DFT results

O2V (space group I4/m) | SOGGA | density of states within about 0.4 eV of the Fermi energy 0.487 states/eV per atom | near-E_F spin polarization 89.93 % | max. atomic spin moment m_s 1.023 μB
BCaNi4 (space group P6/mmm), Al_B center, 1 in 6 | DFT-r2SCAN | energy of substitution 1.15 eV
Ag4Sc5Zn(1 1 0) surface (space group P4/mmm), 9.5 Å film | DFT-HSE06 | vacuum work function 3.75 eV
Ge2STe (space group Pmc2_1), 2D form, 2 layers | HISS | calculated bandgap energy 1.31 eV